Task: estimate the r²SCAN result for ZrCu4Au in F-43m, #216.
Answer: states at Fermi level with spin-orbit coupling 0.62 per eV per atom

Q: What does r²SCAN give for La3Pa2UN6 in C2/m, #12?
A: The states at Fermi level with spin-orbit coupling is 0.55 per eV per atom.

Task: estimate the r²SCAN result for NbFe2Pt9 in P4/mmm, #123.
Answer: states at Fermi level with spin-orbit coupling 0.50 per eV per atom and cohesive energy with spin-orbit coupling 5.58 eV/atom

Task: estimate the r²SCAN result for Au7InGe2 in I4/mmm, #139.
Answer: states at Fermi level with spin-orbit coupling 0.36 per eV per atom

Task: estimate the r²SCAN result for CaIrSn5 in P4/mmm, #123.
Answer: states at Fermi level with spin-orbit coupling 0.33 per eV per atom

Task: estimate the r²SCAN result for Sc2Pd4InSn in R-3m, #166.
Answer: states at Fermi level with spin-orbit coupling 0.47 per eV per atom

Task: estimate the r²SCAN result for Fe2Pt in Fd-3m, #227.
Answer: states at Fermi level with spin-orbit coupling 0.45 per eV per atom and cohesive energy with spin-orbit coupling 4.94 eV/atom

Task: estimate the r²SCAN result for Y5Pd2Sn in I4/mcm.
Answer: states at Fermi level with spin-orbit coupling 0.89 per eV per atom

Q: What does r2SCAN+rVV10 give for AgIrTe2 in R-3m, #166?
A: The states at Fermi level with spin-orbit coupling is 0.014 per eV per atom.

Task: estimate the r²SCAN result for V6IrGa in Pm-3, #200.
Answer: states at Fermi level with spin-orbit coupling 0.92 per eV per atom

Q: What does r²SCAN give for La6CoSn2 in Fm-3m, #225?
A: The states at Fermi level with spin-orbit coupling is 0.64 per eV per atom.

Q: What does r²SCAN give for TaFe2 in Fd-3m, #227?
A: The states at Fermi level with spin-orbit coupling is 0.88 per eV per atom and the cohesive energy with spin-orbit coupling is 5.66 eV/atom.

Q: What does r²SCAN give for Cu4Au5Ga2 in C2/m, #12?
A: The states at Fermi level with spin-orbit coupling is 0.28 per eV per atom.

Q: What does r²SCAN give for AlB2-type HfB2 in P6/mmm, #191?
A: The states at Fermi level with spin-orbit coupling is 0.09 per eV per atom and the cohesive energy with spin-orbit coupling is 7.20 eV/atom.
Experiment gives it a cohesive energy of 494 kcal/mol (derived from formation enthalpy at 298 K).

Task: estimate the r²SCAN result for NiPt2Si2 in P-1.
Answer: states at Fermi level with spin-orbit coupling 0.45 per eV per atom and cohesive energy with spin-orbit coupling 5.38 eV/atom

Q: What does r²SCAN give for Hf2Co3Zn2 in C2/m, #12?
A: The states at Fermi level with spin-orbit coupling is 0.24 per eV per atom and the cohesive energy with spin-orbit coupling is 4.37 eV/atom.

Task: estimate the r²SCAN result for BiNiON in P4/nmm.
Answer: states at Fermi level with spin-orbit coupling 0.22 per eV per atom

Task: estimate the r²SCAN result for NbIrB3 in Cmcm.
Answer: states at Fermi level with spin-orbit coupling 0.25 per eV per atom and cohesive energy with spin-orbit coupling 6.78 eV/atom

Task: estimate the r²SCAN result for Ir5PtAl6 in Cmmm.
Answer: states at Fermi level with spin-orbit coupling 0.23 per eV per atom and cohesive energy with spin-orbit coupling 5.87 eV/atom

Task: estimate the r²SCAN result for Ca3Ni2Sn3 in C2/m, #12.
Answer: states at Fermi level with spin-orbit coupling 0.56 per eV per atom

Q: What does r²SCAN give for Zr2Ru5Si2Sb in P4/mbm, #127?
A: The states at Fermi level with spin-orbit coupling is 0.33 per eV per atom.

Task: estimate the r²SCAN result for HfTi5In6 in Immm, #71.
Answer: states at Fermi level with spin-orbit coupling 0.43 per eV per atom

Q: What does r²SCAN give for BaPt3Ge2 in C2/m, #12?
A: The states at Fermi level with spin-orbit coupling is 0.41 per eV per atom.

Task: estimate the r²SCAN result for Sr2SnGe in Amm2.
Answer: states at Fermi level with spin-orbit coupling 0.32 per eV per atom

Task: estimate the r²SCAN result for Y3Ir2Cu2Si4 in Immm, #71.
Answer: states at Fermi level with spin-orbit coupling 0.48 per eV per atom and cohesive energy with spin-orbit coupling 5.60 eV/atom

Q: What does r2SCAN+rVV10 give for Pt5RhTe12 in C2/m?
A: The states at Fermi level with spin-orbit coupling is 0.15 per eV per atom.

Q: What does r2SCAN+U give for Ag3Ni3TeO8 in C2/m?
A: The states at Fermi level with spin-orbit coupling is 0.22 per eV per atom.

Task: estimate the r²SCAN result for Sc2Ta4C3P3 in C2/c, #15.
Answer: states at Fermi level with spin-orbit coupling 0.26 per eV per atom and cohesive energy with spin-orbit coupling 6.90 eV/atom

Q: What does r²SCAN give for Rh2Pt in Pnma, #62?
A: The states at Fermi level with spin-orbit coupling is 1.48 per eV per atom and the cohesive energy with spin-orbit coupling is 5.25 eV/atom.

Q: What does r²SCAN give for Hf3Zr3PtBi2 in P-62m, #189?
A: The states at Fermi level with spin-orbit coupling is 0.56 per eV per atom.

Q: What does r²SCAN give for Li2MnPuSe4 in P2/m?
A: The states at Fermi level with spin-orbit coupling is 0.48 per eV per atom.

Task: estimate the r²SCAN result for Mg4RuIrSn2 in P-6m2, #187.
Answer: states at Fermi level with spin-orbit coupling 0.60 per eV per atom